At the r2SCAN meta-GGA level, AcScTeO6 (space group P312) shows a hole eff. mass (directional harmonic avg.) of 1.651 m₀.
At the HSE06 hybrid DFT level, MoCoGe (space group Pnma) shows an electronic DOS in a window of about ±0.4 eV centered on the Fermi energy of 0.570 states/eV per atom.
According to DFT (PBEsol), YPdGe2 (space group Cmcm) (remark: without LO-TO splitting) has a maximum zone-center phonon frequency (no LO-TO splitting) of 265 cm^-1.
According to HISS, BaLa2Co (space group R3m) has an electronic DOS in a window of about ±0.4 eV centered on the Fermi energy of 0.831 states/eV per atom.
At the r2SCAN+rVV10 level, antimony-site manganese (Mn_{Sb}) (site 4 of 4) in Sb4Te3 (space group R-3m) (12.5% Mn) shows a cell length a of 4.234 Å, a c-axis length of 83.32 Å, an average bond length at the dopant site (6 nearest neighbors) of 2.889 Å and a per-atom volume change ΔV/V_0 of -4.555 %.
At the DFT (PBEsol) level, RuIr3 (space group P6_3/mmc) shows an electronic DOS in a window of about ±0.2 eV centered on the Fermi energy of 1.070 states/eV per atom.
At the vdW-DF2 level, carbon-site nitrogen (N_{C}) in Zr3V3C (space group Fd-3m) (1 in 4) shows an electronic DOS in a window of about ±0.4 eV centered on the Fermi energy of 1.219 states/eV per atom.
At the r2SCAN+rVV10 level, copper-site nickel (Ni_{Cu}) in YCu6O8Cl (space group Fm-3m) (1 in 12) shows an electronic DOS in a window of about ±0.4 eV centered on the Fermi energy of 0.461 states/eV per atom.